With LDA, we obtain for a nanosheet of rhombohedral GaInSe2 in R3m, rhombohedral (1 ML) (remark: doubtful) an electron affinity of 4.56 eV.
Calculations on the (001) cubic manganese disulfide surface in Fd-3m, cubic (film thickness 9.3 Å) with LDA (remark: doubtful: it includes the strain energy of another functional's geometry) yield a surface energy of 0.74 J/m2.
With PBEsol, we obtain for the (001) orthorhombic manganese arsenide surface in Pnma, orthorhombic (film thickness 8.9 Å) a work function of 4.72 eV.
Calculations on the (100) MnP-type tungsten phosphide surface in Pnma, orthorhombic (film thickness 11.4 Å) with PBE yield a work function of 4.92 eV.
Calculations on a neutral Se vacancy in rock-salt PbSe in Fm-3m (32-atom cell, Pb-rich) with PBE yield a formation energy of 1.06 eV.
With PET-OMAD-S+D3(BJ) (machine-learned potential), we obtain for rock-salt strontium selenide a bulk modulus of 53 GPa. When it is measured, the bulk modulus is 45 GPa.
Calculations on a nanosheet of hafnium diselenide with HSEsol yield a computed band gap of 1.12 eV.
Calculations on the (100) surface of CsAuBr3 perovskite in I4/mmm (15.9 Å film) with PBE yield a mean distance to the nearest neighbour of 2.765 Å, a distance between the film's outermost nuclei of 15.34 Å and a shortest distance between two atoms of 2.428 Å.
With LAK, we obtain for trigonal As2Ga3Sb in P3m1, trigonal (remark: doubtful: it includes the strain energy of another functional's geometry) a formation energy of -0.38 eV/atom.
With PBE+D3(BJ), we obtain for a neutral Ge-on-Si antisite (site 1 of 2) in GeSi5N8 in I-4 (28-atom cell, from the pure elements) (remark: doubtful: it includes the strain energy of another functional's geometry) a formation energy of 2.52 eV.
Calculations on a neutral Ge-on-Si antisite (site 4 of 5) in GeSi9 in I-4m2 (50-atom cell, Ge-rich) with PBEsol yield a formation energy of 0.05 eV.
With PBEsol, we obtain for the (110) tetragonal Ni3Pt surface in P4/mmm, tetragonal (film thickness 5.6 Å) a mean distance to the nearest neighbour of 2.420 Å, a distance between the film's outermost nuclei of 3.814 Å and a shortest distance between two atoms of 2.357 Å.